r²SCAN gives RuMoBaP₂ (I4̄m2) a partial DOS of Ba 5d states at E_F per eV and Ba atom of 0.15, a partial DOS of Mo 4d states at E_F per eV and Mo atom of 1.45, a partial DOS of Ru 4d states at E_F per eV and Ru atom of 0.96 and a partial DOS of P 3p states at E_F per eV and P atom of 0.13.